1. TiSe in Pnma: PBEsol formation energy -1.2 eV/atom; vs measured: TiSe (phase not stated): formation enthalpy = -222 kJ/mol (298.15 K, provisional value, uncertainty 42 kJ/mol, phase homogeneity range uncertain, calorimetry)
2. Cd2Ge2AsP3 in C2: PET-MAD-S 1.6 (machine-learned potential) formation energy -0.2 eV/atom
3. ZrPbO4 in I-4m2: PBEsol formation energy -2.1 eV/atom
4. Sc2YGaN4 in C2/m: PET-OMat-S (machine-learned potential) formation energy -1.4 eV/atom
5. RhNi2Mg3 in P4/mmm: TM formation energy -0.2 eV/atom
6. Ca4Pd4ZnCd in C2/m: PBEsol formation energy -0.6 eV/atom
7. Cu3PSe4 in P-43m: SCAN (remark: doubtful: it includes the strain energy of another functional's geometry) formation energy -0.1 eV/atom
8. Fe3RuAl8 in Immm: LDA formation energy -0.5 eV/atom
9. In5GaAs6 in C222: AM05 (remark: doubtful: it includes the strain energy of another functional's geometry) formation energy -0.2 eV/atom
10. BaAgAuSe2 in Cmme: PET-OMAD-S (machine-learned potential) formation energy -0.8 eV/atom
11. LiIn2SbS2 in I-4m2: HSE06 (remark: doubtful: it includes the strain energy of another functional's geometry) formation energy -0.7 eV/atom
12. Ca2HfSnO6 in C2/m: r2SCAN+rVV10 formation energy -3.1 eV/atom
13. In2GaAlAs4 in P3m1: PBEsol formation energy -0.3 eV/atom
14. La2Cr4Si3GeC2 in I4mm: r2SCAN formation energy -0.4 eV/atom
15. Cd4MgSeTe4 in R3m: HSE06 formation energy -0.7 eV/atom
16. YGa2AlN4 in Pmm2: HSE06 formation energy -0.9 eV/atom
17. Hf2CN in I41/amd: LAK formation energy -1.5 eV/atom
18. AuAg2In in P4/mmm: PET-OMAD-S (machine-learned potential) formation energy -0.1 eV/atom
19. Co5NiAl2 in I4/mmm: RPA@PBEsol (remark: doubtful: it includes the strain energy of another functional's geometry) formation energy -0.2 eV/atom
20. Se2Te in C2: optPBE-vdW (remark: doubtful: it relaxed to a cell whose proportions differ from the given one's by over 8%) formation energy 0.0 eV/atom
21. GaAl2P2Sb in I-4m2: PET-MAD-S 1.6 (machine-learned potential) formation energy -0.4 eV/atom
22. ZrTiSi2 in P21/m: MS-PBEl formation energy -0.8 eV/atom
23. BeZn3S4 in P-43m: r2SCAN formation energy -1.0 eV/atom
24. MgCd2Te3 in Cmc21: HSE06 formation energy -0.7 eV/atom
25. WMo5 in P-3m1: HSE06 formation energy 0.0 eV/atom
26. Hf2MoCu in P4/mmm: PBEsol formation energy -0.1 eV/atom
27. anti-CdI2-type W2C: HSE06 formation energy 0.0 eV/atom; vs measured: formation enthalpy = -26.4 kJ/mol (298 K)
28. CsMgZn3Bi3 in Pmm2: HSE06 formation energy -0.2 eV/atom
29. PrHI2 in P63/mmc: SCAN+rVV10 (remark: doubtful: it includes the strain energy of another functional's geometry) formation energy -1.6 eV/atom
30. Li6PO5Br in F-43m: SOGGA formation energy -2.2 eV/atom
31. Ni2InAuSn2 in P-4m2: SevenNet-l3i5 (machine-learned potential) formation energy -0.1 eV/atom
32. Ti3Ni3InGa2 in Amm2: HSE06 formation energy -0.5 eV/atom